Cs3Na2TaO5 in Cc by DFT-r2SCAN -> magnetic moment 0.0 μB per atom